compound	symmetry	system	theory	remark	result
hexagonal MgCN2	P63/mmc, no. 194	Al-for-Mg substitution	r2SCAN with HSE06 band edges	further charges may be stable	zero phonon line (hole capture at charge 0) 3.45 eV; relaxation energy (hole capture at charge 0) 2.16 eV; mean phonon energy (hole capture at charge 0) 102 meV; lower bound on the Huang Rhys factor (hole capture at charge 0) 21.2; classical barrier to nonradiative capture (hole capture at charge 0) 0.19 eV; emission peak if radiative (hole capture at charge 0) 1.29 eV
h-BN	-	W-for-B substitution	DD-RSH-CAM	-	emission width at 300 K (hole capture at charge 0) 0.69 eV
beta-Ga2O3	-	C-for-O substitution neighboring a Hf-for-Ga substitution	HSE06	the host may rearrange around C_O–Hf_Ga(+3); the host may rearrange around C_O–Hf_Ga(+2)	transition level above valence band (+3/+2) 1.90 eV; transition level below conduction band (+3/+2) 2.29 eV
Ni3Ti-type Pd3Zr	-	Y as a dilute alloying solute	r²SCAN	it replaces Zr; with a chemical potential of -2.91 eV for the replaced atom	heat of solution from its element -3.44 eV